amorphous phase of In-Ga-Zn-O with 1:4:1 cation stoichiometry, O atom (neighbours Ga at 1.85 Å (which has 4 O), Ga at 1.87 Å (5 O), Ga at 2.20 Å (5 O); 2.36 Å from the defect) at interstitial H (charge 0; as H on metal; nearest metals Zn at 2.0 Å, Ga at 2.1 Å, Ga at 2.6 Å, Ga at 2.9 Å and Ga at 3.2 Å) by r2SCAN (remark: a learned potential made the glass; this form is never the stable one in HSE06) => Ns↑ − Ns↓ in the atom's PAW sphere 0.002 electrons, p-projected spin density integrated over the atomic PAW sphere 0.052 electrons
amorphous In-Zn oxide (In:Zn = 1:5), Zn atom (neighbours O at 1.91, 1.99, 2.04 and 2.18 Å; H at 1.73 Å; nearest metal Zn at 2.84 Å; 1.73 Å from the defect) at interstitial H (charge 0; as H on metal; nearest metals Zn at 1.7 Å, Zn at 1.8 Å, Zn at 2.9 Å, Zn at 3.2 Å and Zn at 3.2 Å) by LAK on r²SCAN geometries (remark: a learned potential made the glass; this form is never the stable one in HSE06) => Ns↑ − Ns↓ in the atom's PAW sphere -0.006 electrons, p-projected spin density integrated over the atomic PAW sphere -0.008 electrons, d-orbital spin population in the atom's PAW sphere 0.079 electrons
a-InGaZnO₄ obtained at a quenching rate of 3 K ps⁻¹, Ga atom (neighbours O at 1.83, 1.86 and 1.86 Å; nearest metal Zn at 2.88 Å; 1.87 Å from the defect) with the most spin in its sphere at an O vacancy (charge +1; the missing O was bonded to 1 In, 1 Ga and 2 Zn; nearest metals Ga at 1.9 Å, Zn at 2.0 Å, Zn at 2.3 Å, In at 2.5 Å and Zn at 3.0 Å) by LAK on r²SCAN geometries (remark: a learned potential made the glass; this form is never the stable one in HSE06) => Ns↑ − Ns↓ in the atom's PAW sphere 0.071 electrons, p-projected spin density integrated over the atomic PAW sphere 0.083 electrons, d-orbital spin population in the atom's PAW sphere 0.012 electrons
amorphous Ga-Zn oxide (Ga:Zn = 5:1), O atom (neighbours Ga at 1.84 Å (which has 4 O), Ga at 1.89 Å (5 O), Ga at 2.03 Å (5 O); H at 1.88 Å; 1.88 Å from the defect) at interstitial H (charge 0; as H on metal; nearest metals Ga at 2.0 Å, Ga at 2.4 Å, Ga at 2.9 Å, Ga at 3.0 Å and Ga at 3.0 Å) by r2SCAN (remark: a learned potential made the glass; this form is never the stable one in HSE06) => Ns↑ − Ns↓ in the atom's PAW sphere 0.009 electrons, p-projected spin density integrated over the atomic PAW sphere 0.115 electrons
non-crystalline In-Ga oxide of metal composition In:Ga = 1:5, Ga atom (neighbours O at 1.81, 1.85 and 1.88 Å; nearest metal Ga at 2.99 Å; 1.68 Å from the defect) with the most spin in its sphere at an O vacancy (charge +1; the missing O was bonded to 1 In and 2 Ga; nearest metals Ga at 1.6 Å, Ga at 1.7 Å, In at 2.6 Å, Ga at 3.3 Å and In at 3.7 Å) by r2SCAN (remark: a learned potential made the glass; this form is never the stable one in HSE06) => Ns↑ − Ns↓ in the atom's PAW sphere 0.096 electrons, p-projected spin density integrated over the atomic PAW sphere 0.111 electrons, d-orbital spin population in the atom's PAW sphere 0.005 electrons
amorphous phase of In-Ga-Zn-O with 1:2:1 cation stoichiometry, In atom (neighbours O at 2.07, 2.14, 2.14, 2.21 and 2.31 Å; nearest metal Ga at 2.96 Å; 5.26 Å from the defect) at an O vacancy (charge +1; the missing O was bonded to 1 In, 2 Ga and 1 Zn; nearest metals Ga at 1.8 Å, In at 1.9 Å, Ga at 2.1 Å, Zn at 2.5 Å and Zn at 3.5 Å) by r2SCAN (remark: a learned potential made the glass; this form is never the stable one in HSE06) => Ns↑ − Ns↓ in the atom's PAW sphere 0.004 electrons, p-projected spin density integrated over the atomic PAW sphere 0.002 electrons, d-orbital spin population in the atom's PAW sphere 0.001 electrons
amorphous In-Zn oxide (In:Zn = 1:2), In atom (neighbours O at 2.10, 2.11, 2.17, 2.19 and 2.20 Å; nearest metal Zn at 2.90 Å; 5.07 Å from the defect) at an O vacancy (charge +1; the missing O was bonded to 1 In and 3 Zn; nearest metals Zn at 1.9 Å, Zn at 2.5 Å, In at 2.5 Å, Zn at 2.7 Å and Zn at 3.0 Å) by HSE06 on r²SCAN geometries (remark: a learned potential made the glass; this form is never the stable one in HSE06) => Ns↑ − Ns↓ in the atom's PAW sphere 0.001 electrons, p-projected spin density integrated over the atomic PAW sphere 0.001 electrons, d-orbital spin population in the atom's PAW sphere 0.001 electrons
amorphous phase of In-Ga-Zn-O with 1:3:6 cation stoichiometry, O atom (neighbours Ga at 1.81 Å (which has 3 O), Ga at 1.83 Å (3 O), Zn at 2.04 Å (4 O); 2.63 Å from the defect) at an O vacancy holding one H (charge 0; as H on metal; the missing O was bonded to 1 Ga and 3 Zn; nearest metals Ga at 1.8 Å, Zn at 1.9 Å, Zn at 2.2 Å, Zn at 2.7 Å and Zn at 3.3 Å) by r2SCAN (remark: a learned potential made the glass; this form is never the stable one in HSE06) => Ns↑ − Ns↓ in the atom's PAW sphere 0.004 electrons, p-projected spin density integrated over the atomic PAW sphere 0.056 electrons
amorphous phase of In-Ga-Zn-O with 1:3:2 cation stoichiometry, Zn atom (neighbours O at 1.92, 1.94 and 2.21 Å; H at 1.65 Å; nearest metal Zn at 2.93 Å; 1.65 Å from the defect) at an O vacancy holding one H (charge 0; as H on metal; the missing O was bonded to 1 In, 1 Ga and 1 Zn; nearest metals Zn at 1.9 Å, In at 2.2 Å, Ga at 2.9 Å, Zn at 3.3 Å and Zn at 3.7 Å) by HSE06 on r²SCAN geometries (remark: a learned potential made the glass; this form is never the stable one in HSE06) => Ns↑ − Ns↓ in the atom's PAW sphere 0.015 electrons, p-projected spin density integrated over the atomic PAW sphere 0.015 electrons, d-orbital spin population in the atom's PAW sphere 0.003 electrons
non-crystalline In-Ga oxide of metal composition In:Ga = 1:1, In atom (neighbours O at 2.07, 2.08, 2.13, 2.17 and 2.31 Å; nearest metal Ga at 3.01 Å; 2.65 Å from the defect) at interstitial H (charge 0; as a hydroxyl; nearest metals Ga at 2.4 Å, Ga at 2.6 Å, In at 2.7 Å, In at 2.8 Å and Ga at 2.8 Å) by LAK on r²SCAN geometries (remark: a learned potential made the glass; this form is never the stable one in HSE06) => Ns↑ − Ns↓ in the atom's PAW sphere 0.011 electrons, p-projected spin density integrated over the atomic PAW sphere 0.015 electrons, d-orbital spin population in the atom's PAW sphere 0.010 electrons
amorphous phase of In-Ga-Zn-O with 1:1:4 cation stoichiometry, In atom (neighbours O at 2.03, 2.06, 2.10 and 2.13 Å; nearest metal Zn at 3.08 Å; 2.5 Å from the defect) at an O vacancy (charge +1; the missing O was bonded to 1 In, 1 Ga and 2 Zn; nearest metals Ga at 1.8 Å, Zn at 2.0 Å, In at 2.5 Å, Zn at 2.6 Å and Ga at 3.2 Å) by r2SCAN (remark: a learned potential made the glass; this form is never the stable one in HSE06) => Ns↑ − Ns↓ in the atom's PAW sphere 0.002 electrons, p-projected spin density integrated over the atomic PAW sphere 0.002 electrons, d-orbital spin population in the atom's PAW sphere 0.002 electrons
amorphous In-Zn oxide (In:Zn = 1:1), Zn atom (neighbours O at 1.98, 2.00, 2.01, 2.08 and 2.47 Å; H at 1.70 Å; nearest metal Zn at 2.89 Å; 1.7 Å from the defect) at interstitial H (charge 0; as H on metal; nearest metals Zn at 1.7 Å, In at 2.1 Å, In at 2.4 Å, In at 3.0 Å and In at 3.3 Å) by LAK on r²SCAN geometries (remark: a learned potential made the glass; the structure isn't a minimum in HSE06; this form is never the stable one in HSE06) => Ns↑ − Ns↓ in the atom's PAW sphere -0.015 electrons, p-projected spin density integrated over the atomic PAW sphere -0.011 electrons, d-orbital spin population in the atom's PAW sphere 0.111 electrons
a-Ga₂O₃, Ga atom (neighbours O at 1.85, 1.85, 1.87 and 1.88 Å; nearest metal Ga at 3.09 Å; 4.12 Å from the defect) at an O vacancy (charge +1; the missing O was bonded to 3 Ga; nearest metals Ga at 1.8 Å, Ga at 2.1 Å, Ga at 3.0 Å, Ga at 3.2 Å and Ga at 3.3 Å) by HSE06 on r²SCAN geometries (remark: a learned potential made the glass; this form is never the stable one in HSE06) => Ns↑ − Ns↓ in the atom's PAW sphere 0.002 electrons, p-projected spin density integrated over the atomic PAW sphere 0.002 electrons, d-orbital spin population in the atom's PAW sphere 0.000 electrons
amorphous phase of In-Ga-Zn-O with 4:2:3 cation stoichiometry, Zn atom (neighbours O at 1.90, 1.91, 2.07 and 2.42 Å; nearest metal Zn at 2.85 Å; 2.22 Å from the defect) at an O vacancy (charge +1; the missing O was bonded to 1 In, 1 Ga and 2 Zn; nearest metals Ga at 1.9 Å, Zn at 2.2 Å, Zn at 2.2 Å, In at 2.9 Å and Ga at 3.2 Å) by r2SCAN (remark: a learned potential made the glass; this form is never the stable one in HSE06) => Ns↑ − Ns↓ in the atom's PAW sphere 0.010 electrons, p-projected spin density integrated over the atomic PAW sphere 0.019 electrons, d-orbital spin population in the atom's PAW sphere 0.009 electrons
non-crystalline Ga-Zn oxide of metal composition Ga:Zn = 1:1, Zn atom (neighbours O at 1.91, 2.00, 2.06 and 2.09 Å; nearest metal Zn at 2.66 Å; 4.35 Å from the defect) at an O vacancy (charge +1; the missing O was bonded to 2 Ga and 2 Zn; nearest metals Ga at 1.7 Å, Zn at 2.0 Å, Ga at 2.5 Å, Zn at 2.7 Å and Zn at 2.9 Å) by LAK on r²SCAN geometries (remark: a learned potential made the glass; this form is never the stable one in HSE06) => Ns↑ − Ns↓ in the atom's PAW sphere 0.002 electrons, p-projected spin density integrated over the atomic PAW sphere 0.001 electrons, d-orbital spin population in the atom's PAW sphere 0.000 electrons
amorphous phase of In-Ga-Zn-O with 2:1:2 cation stoichiometry, O atom (neighbours Ga at 1.91 Å (which has 4 O), Zn at 2.00 Å (4 O), Zn at 2.08 Å (4 O), In at 2.31 Å (5 O); 2.37 Å from the defect) at interstitial H (charge 0; as H on metal; nearest metals Zn at 1.7 Å, Zn at 2.0 Å, In at 3.1 Å, Ga at 3.1 Å and Zn at 3.3 Å) by r2SCAN (remark: a learned potential made the glass; the structure isn't a minimum in HSE06; this form is never the stable one in HSE06) => Ns↑ − Ns↓ in the atom's PAW sphere 0.006 electrons, p-projected spin density integrated over the atomic PAW sphere 0.139 electrons
non-crystalline Ga-Zn oxide of metal composition Ga:Zn = 1:5, Ga atom (neighbours O at 1.84, 1.85 and 1.87 Å; nearest metal Zn at 2.67 Å; 2.77 Å from the defect) with the most spin in its sphere at an O vacancy holding one H (charge 0; as H on metal; the missing O was bonded to 1 Ga and 2 Zn; nearest metals Zn at 1.8 Å, Zn at 2.1 Å, Zn at 2.7 Å, Zn at 2.8 Å and Ga at 2.8 Å) by r2SCAN (remark: a learned potential made the glass; the structure isn't a minimum in HSE06; this form is never the stable one in HSE06) => Ns↑ − Ns↓ in the atom's PAW sphere 0.054 electrons, p-projected spin density integrated over the atomic PAW sphere 0.067 electrons, d-orbital spin population in the atom's PAW sphere 0.022 electrons
amorphous phase of In-Ga-Zn-O with 2:1:3 cation stoichiometry, Zn atom (neighbours O at 1.92, 1.98, 2.01 and 2.04 Å; H at 1.70 Å; nearest metal Ga at 3.03 Å; 1.7 Å from the defect) at interstitial H (charge 0; as H on metal; nearest metals Zn at 1.7 Å, In at 2.0 Å, Zn at 2.8 Å, Zn at 2.9 Å and Zn at 3.0 Å) by HSE06 on r²SCAN geometries (remark: a learned potential made the glass; the structure isn't a minimum in HSE06; this form is never the stable one in HSE06) => Ns↑ − Ns↓ in the atom's PAW sphere -0.014 electrons, p-projected spin density integrated over the atomic PAW sphere -0.004 electrons, d-orbital spin population in the atom's PAW sphere 0.073 electrons
a-In₂O₃, In atom (neighbours O at 2.08, 2.11, 2.14, 2.18 and 2.30 Å; nearest metal In at 3.21 Å; 2.23 Å from the defect) at an O vacancy (charge +1; the missing O was bonded to 4 In; nearest metals In at 1.9 Å, In at 2.2 Å, In at 2.2 Å, In at 2.7 Å and In at 4.0 Å) by LAK on r²SCAN geometries (remark: a learned potential made the glass; it may ionize in a larger cell; this form is never the stable one in HSE06) => Ns↑ − Ns↓ in the atom's PAW sphere 0.001 electrons, p-projected spin density integrated over the atomic PAW sphere 0.000 electrons, d-orbital spin population in the atom's PAW sphere 0.004 electrons
non-crystalline In-Ga oxide of metal composition In:Ga = 2:1, In atom (neighbours O at 2.12, 2.18, 2.26, 2.27, 2.31 and 2.37 Å; nearest metal In at 3.26 Å; 5.87 Å from the defect) at an O vacancy holding one H (charge 0; as H on metal; the missing O was bonded to 2 In and 1 Ga; nearest metals Ga at 1.9 Å, In at 2.2 Å, In at 2.3 Å, In at 3.4 Å and In at 3.5 Å) by r2SCAN (remark: a learned potential made the glass; this form is never the stable one in HSE06) => Ns↑ − Ns↓ in the atom's PAW sphere 0.002 electrons, p-projected spin density integrated over the atomic PAW sphere 0.001 electrons, d-orbital spin population in the atom's PAW sphere 0.000 electrons
amorphous In-Zn oxide (In:Zn = 2:1), In atom (neighbours O at 2.12, 2.14, 2.15 and 2.23 Å; nearest metal Zn at 3.12 Å; 2.04 Å from the defect) with the most spin in its sphere at an O vacancy (charge +1; the missing O was bonded to 2 In and 1 Zn; nearest metals Zn at 2.0 Å, In at 2.0 Å, In at 2.0 Å, In at 3.6 Å and Zn at 3.6 Å) by r2SCAN (remark: a learned potential made the glass; the structure isn't a minimum in HSE06; it may ionize in a larger cell; this form is never the stable one in HSE06) => Ns↑ − Ns↓ in the atom's PAW sphere 0.130 electrons, p-projected spin density integrated over the atomic PAW sphere 0.088 electrons, d-orbital spin population in the atom's PAW sphere 0.001 electrons
amorphous In-Ga-Zn oxide (In:Ga:Zn = 2:1:1), Ga atom (neighbours O at 1.79, 1.80 and 1.82 Å; nearest metal In at 2.96 Å; 1.85 Å from the defect) at an O vacancy (charge +1; the missing O was bonded to 2 In and 1 Ga; nearest metals Ga at 1.8 Å, In at 2.1 Å, In at 2.4 Å, In at 2.8 Å and Ga at 3.4 Å) by r2SCAN (remark: a learned potential made the glass; this form is never the stable one in HSE06) => Ns↑ − Ns↓ in the atom's PAW sphere 0.015 electrons, p-projected spin density integrated over the atomic PAW sphere 0.045 electrons, d-orbital spin population in the atom's PAW sphere 0.017 electrons
amorphous In-Ga-Zn oxide (In:Ga:Zn = 1:1:2), Zn atom (neighbours O at 1.87, 1.99, 2.02 and 2.03 Å; nearest metal Zn at 2.95 Å; 4.84 Å from the defect) at an O vacancy holding one H (charge 0; as H on metal; the missing O was bonded to 2 Ga and 1 Zn; nearest metals In at 1.9 Å, Zn at 2.2 Å, Ga at 2.7 Å, In at 3.0 Å and Ga at 3.1 Å) by LAK on r²SCAN geometries (remark: a learned potential made the glass; it may ionize in a larger cell; this form is never the stable one in HSE06) => Ns↑ − Ns↓ in the atom's PAW sphere 0.004 electrons, p-projected spin density integrated over the atomic PAW sphere 0.003 electrons, d-orbital spin population in the atom's PAW sphere 0.003 electrons
non-crystalline In-Ga oxide of metal composition In:Ga = 1:2, Ga atom (neighbours O at 1.81, 1.83 and 1.84 Å; nearest metal In at 2.81 Å; 2.96 Å from the defect) at an O vacancy holding one H (charge 0; as H on metal; the missing O was bonded to 3 In and 1 Ga; nearest metals Ga at 1.8 Å, In at 2.2 Å, In at 2.4 Å, In at 2.8 Å and Ga at 3.0 Å) by r2SCAN (remark: a learned potential made the glass; this form is never the stable one in HSE06) => Ns↑ − Ns↓ in the atom's PAW sphere 0.050 electrons, p-projected spin density integrated over the atomic PAW sphere 0.078 electrons, d-orbital spin population in the atom's PAW sphere 0.020 electrons
non-crystalline Ga-Zn oxide of metal composition Ga:Zn = 1:2, H atom (neighbours Ga at 1.66 Å (which has 4 O), Zn at 1.78 Å (3 O); nearest O at 2.56 and 2.65 Å) at an O vacancy holding one H (charge 0; as H on metal; the missing O was bonded to 2 Ga and 1 Zn; nearest metals Zn at 1.9 Å, Ga at 2.0 Å, Ga at 2.0 Å, Zn at 2.5 Å and Ga at 3.3 Å) by LAK on r²SCAN geometries (remark: a learned potential made the glass; it may ionize in a larger cell; this form is never the stable one in HSE06) => Ns↑ − Ns↓ in the atom's PAW sphere 0.013 electrons
amorphous In-Ga-Zn oxide (In:Ga:Zn = 5:1:6), O atom (neighbours Zn at 1.90 Å (which has 4 O), In at 2.05 Å (5 O), In at 2.14 Å (6 O); 2.43 Å from the defect) at an O vacancy holding two H (charge +1; as two H on metals; the missing O was bonded to 2 In and 1 Ga; nearest metals Ga at 1.7 Å, In at 2.1 Å, Zn at 3.1 Å, In at 3.3 Å and Zn at 3.3 Å) by r2SCAN (remark: a learned potential made the glass; the structure isn't a minimum in HSE06; this form is never the stable one in HSE06) => Ns↑ − Ns↓ in the atom's PAW sphere 0.005 electrons, p-projected spin density integrated over the atomic PAW sphere 0.128 electrons